| Compound | Symmetry | Functional | Remark | Result |
|---|---|---|---|---|
| BaMg5Ag2 | Immm | r²SCAN | - | unscreened plasma energy of free electrons 5.11 eV; least unscreened plasma energy over polarisations 4.62 eV; lowest plasmon 8.92 eV; plasmonic quality −ε1/ε2 at 633 nm 1.3; sunlight absorbed by an opaque piece 23 %; daylight through a 10 nm film 35 % |
| SrLa5In6 | Immm | r²SCAN | - | mean Bader basin volume (Sr) 20.8 Å³; mean Bader basin volume (La) 26.7 Å³; mean Bader basin volume (In) 37.0 Å³ |
| Mn2MoO6 | P4_2/mnm | r2SCAN+U | - | log moment slope with log volume 0.30; hydrostatic bulk modulus 174 GPa |
| C17H16N2O3 | P-1 | r2SCAN+SOC | - | valence spin splitting 0.00 meV; valence spin splitting coefficient α 0.00 eV Å; conduction spin splitting 0.00 meV; conduction spin splitting coefficient α 0.00 eV Å |
| Cs3Bi2F9 | P321 | r²SCAN | - | field gradient Vzz (Bi) -25.4 ×10²¹ V/m²; field gradient's asymmetry (Bi) 0.00; quadrupole coupling size (Bi) 259 MHz; highest NQR line (Bi) 43.2 MHz |
| PmHBr2 | R3m | HSE | 4f levels left out | calculated least direct gap 4.62 eV |
| Cs2LiGaCl6 | P-3m1 | r2SCAN+rVV10 | - | nearest neighbours (Ga–Cl) 2.38 Å; nearest neighbours (Li–Cl) 2.51 Å; nearest neighbours (Cs–Cl) 3.57 Å |
| Sr3TcN3 | R-3 | r²SCAN | - | plasma frequency 0.68 eV; rms Fermi velocity 1.80 ×10⁵ m/s; resistivity times mean free path 200 ×10⁻¹⁶ Ω m²; lowest plasma frequency 0.68 eV; highest plasma frequency 0.69 eV; resistivity times mean free path along best axis 197 ×10⁻¹⁶ Ω m² |
| MnNi15Zn4 | P4/mmm | r²SCAN | - | resistivity times mean free path along worst axis 17.0 ×10⁻¹⁶ Ω m²; spin polarisation of current 31 % |
| Pd12CuB4 | Im-3 | r²SCAN | - | states at the Fermi level per eV per atom of its element (Pd 4d) 0.30; states at the Fermi level per eV per atom of its element (Cu 3d) 0.28; states at the Fermi level per eV per atom of its element (B 2p) 0.29 |
| K2Cu2PdCl6 | C2/m | r2SCAN+rVV10 | - | electrons per atom (filled shells, K 3p) 6.0; band centre from the valence band top (filled shells, K 3p) -13.29 eV; electrons per atom (filled shells, Cu 3d) 9.7; band centre from the valence band top (filled shells, Cu 3d) -1.00 eV; electrons per atom (filled shells, Pd 4d) 8.9; band centre from the valence band top (filled shells, Pd 4d) -2.62 eV |
| CuSnSbO6 | P4_2nm | r²SCAN | - | sizes of spin moments (with spin-orbit coupling, Cu) 1.05 μB |